Computed values

HSE06+D3 predicts that C₆H₁₆B₂Cl₄N₂ (P1̄) ((001) biaxial strain, ε = +1.5%) has a calculated band-gap energy of 7.43 eV.
PBEsol gives AlMg₈ (I4/mmm) a crystallographic density D_x of 1.880 g/cm³, a mean NN distance of 3.069 Å, an a-axis length of 9.392 Å, a cell length c of 4.435 Å and an average distance from the Mg site to its 12 nearest neighbors of 3.138 Å.
LDA predicts that Cd₃Pb₃SSe₅ (P3m1) has an average electron effective mass of 0.19 m_e.
mBJ predicts that Mg₄SSe₂Te (Pmm2) (at 2 GPa) has a calculated band-gap energy of 3.21 eV.
r2SCAN gives BCu₂InTe₄ (I4̄) a crystallographic density D_x of 6.120 g/cm³, a mean NN distance of 2.445 Å, an a-axis length of 5.936 Å, a cell length c of 11.75 Å and a d_avg (Te site to first-shell neighbours) of 2.317 Å.
r2SCAN predicts that Ge₃NiY₂ (P6/mmm) has a formation energy per atom of -0.84 eV per atom.
r2SCAN gives FeIn₃Ir₄ (P4/mmm) (biaxially strained by +2.4% in the (001) plane, cell otherwise fixed) a magnetic moment per atom of 0.58 μB per atom.
r2SCAN predicts that Co5NiAl6 (Cmmm) has an atomic volume of 11.3 Å^3/atom.
AM05 gives Al₄NiPtRu₂ (P4mm) (remark: doubtful: it includes the strain energy of another functional's geometry) a formation energy per atom of -0.76 eV per atom.
MS-PBEl gives Ge3O4 (Pbam) a formation energy per atom of -1.23 eV per atom.
HSE06 predicts that AlTe₆Y₃ (R3̄) has a calculated band-gap energy of 1.04 eV.
LDA gives Hf₃S₃Se₇Sn₂ (P3m1) (remark: doubtful: it includes the strain energy of another functional's geometry) a formation energy per atom of -1.02 eV per atom.